{"compound": "cuprite cuprous oxide", "system": "complex of a substitutional chlorine impurity at the oxygen site and a substitutional nitrogen impurity at the oxygen site", "method": "HSE06", "remark": "Cl_O–N_O(-1) has rearranged away from the named sites; Cl_O–N_O can rearrange into a lower defect", "transition level ε(0/-) measured from the VBM [eV]": 1.75, "transition level ε(0/-) measured down from the CBM [eV]": 0.28}
{"compound": "Ag2CuPSe4", "space_group": "I-4", "system": "silver vacancy, Wyckoff 2c, x = 0, y = 0.5, z = 0.25", "method": "r²SCAN with HSE06 band edges", "transition level ε(0/-) measured from the VBM [eV]": 0.06, "transition level ε(0/-) measured down from the CBM [eV]": 1.22}
{"compound": "zircon (ZrSiO4)", "system": "complex of a substitutional lanthanum impurity at the zirconium site and a substitutional nitrogen impurity at the oxygen site", "method": "HSE06", "transition level ε(+/0) measured from the VBM [eV]": 1.51, "transition level ε(+/0) measured down from the CBM [eV]": 4.94, "transition level ε(0/-) measured from the VBM [eV]": 2.06, "transition level ε(0/-) measured down from the CBM [eV]": 4.40, "transition level ε(-/2-) measured from the VBM [eV]": 2.91, "transition level ε(-/2-) measured down from the CBM [eV]": 3.54}
{"compound": "KCdSb", "space_group": "P4/nmm", "system": "interstitial Cd", "method": "HSE06", "remark": "further charges may be stable", "transition level ε(+/0) measured from the VBM [eV]": 0.30, "transition level ε(+/0) measured down from the CBM [eV]": 0.07}